Q: What does transition-state theory on rev-vdW-DF2//r2SCAN+rVV10 give for the reaction O-H* + B2H6 → O-BH2* + BH3* + H2 (with further changes of bonds) on a-SiO<sub>2</sub> with an OH site density of 4.1 sites/nm² (10 Pa gas pressure, 1.45 nm² cell) (remark: this method missed its lab check on sticking probabilities; one patch of a glass that a learned potential made; other bonds change too; the slab has a lower form)?
A: The Arrhenius activation energy of the reaction from the adsorbed state (250 °C) is 0.90 eV, the log10 of the rate constant of the reaction from the adsorbed state in s⁻¹ (250 °C) is 2.4, the log10 of the reverse rate constant in s⁻¹ (250 °C) is 2.6 and the log10 of the reaction probability per collision (250 °C) is -9.5.

Q: What does transition-state theory on r2SCAN+rVV10 give for the reaction [C6H4S]H* + RuO4 → [C6H4S]ORuO2(OH)* at a full inhibitor layer of benzenethiol (bound by PhSH → C6H5S* + ½ H2; 5.4 per nm²) on bare Cu(111) (1.48 nm² cell, gas at 10 Pa) (remark: not checked against measurements; the adsorbed precursor is ionized, so this holds only at about one per cell; with estimated vibrations)?
A: The Arrhenius activation energy of the reaction from the adsorbed state (250 °C) is 0.96 eV, the log10 of the prefactor of the reaction from the adsorbed state in s⁻¹ (250 °C) is 11.6 and the log10 of the rate constant of the reaction from the adsorbed state in s⁻¹ (250 °C) is 2.3.